First-principles data

In experiments on NaV2O5 (α', Pmn21), the density is 3.47 g/cm³ (X-ray density from lattice constants).
Q: What does r2SCAN+U give for NaV$_2$O$_5$ (C2/m)?
A: The density is 3.59 g/cm³ and the energy above competing phases is 38 meV/atom.

Q: What does r²SCAN give for CuCr$_2$Se$_2$SCl (P4$_1$)?
A: The electron effective mass is 0.78 electron masses.

Task: estimate the r2SCAN+rVV10 result for RbNaHfTe$_3$ (C2/c).
Answer: density 5.06 g/cm³, energy above competing phases 46 meV/atom and cohesive energy 3.78 eV/atom

Task: estimate the r2SCAN+U result for Li$_5$Ni$_2$Fe$_2$O$_{10}$ (C2).
Answer: volume 8.8 Å³ per atom

Q: What does PBEsol give for Zr$_4$Rh$_4$Si$_7$ (I4/mmm)?
A: The mean linear thermal expansion at 300 K in the full quasi-harmonic approximation by PBEsol is 8.1 10⁻⁶/K and the share of the positive part of the expansion at 300 K that modes with a negative Grüneisen parameter cancel, by PBEsol is 2 %.

Task: estimate the r2SCAN+rVV10 result for EuCO3 (P21/m).
Answer: density 5.49 g/cm³, energy above competing phases 19 meV/atom and cohesive energy 6.15 eV/atom

Task: estimate the PBE result for LaGd2O3Cl3 (Pmmn).
Answer: formation energy -3.09 eV per atom

Task: estimate the r2SCAN+rVV10 result for Cs2AuBrF8 (Immm).
Answer: bulk modulus 27 GPa